1. corundum (Al2O3), Pd dopant on an Al site, charge -2, spin 1/2, about C1 symmetry, nucleus: O with 3 Al at 1.78 to 1.88 Å and 1 Pd at 2.41 Å, 2.41 Å from the atom with the most spin: PBEsol on HSE06 geometries ¹⁷O hyperfine coupling (Axx + Ayy + Azz)/3 -12.5 MHz, axial component of the ¹⁷O hyperfine tensor, (A∥ − A_iso)/2 -4.49 MHz, ¹⁷O quadrupolar coupling constant CQ 2.71 MHz, integrated spin magnetization in the atom's Voronoi volume 0.025 electrons
2. hexagonal GeO2, Ge vacancy paired with an O vacancy, charge +1, spin 1/2, about C1 symmetry, nucleus: O with 2 Ge at 1.74 to 1.75 Å, 2.87 Å from the atom with the most spin: DD-PBE0 on HSE06 geometries ¹⁷O hyperfine coupling (Axx + Ayy + Azz)/3 -10.9 MHz, axial component of the ¹⁷O hyperfine tensor, (A∥ − A_iso)/2 -2.39 MHz, ¹⁷O quadrupolar coupling constant CQ -7.62 MHz, integrated spin magnetization in the atom's Voronoi volume 0.013 electrons